MgCp2 adsorbed on bare β-Ga2O3(010), coverage 0.73 per nm², intact; r2SCAN+rVV10 (remark: partly dissociated, with a bond stretched by over 18%; the surface is metastable, as it has a lower form; a bond of the surface opens); maximum change in Mg–C bond length upon adsorption: 1.710 Å; largest change in C-C bond length on adsorption: 0.075 Å; maximum change in C–H bond length upon adsorption: 0.015 Å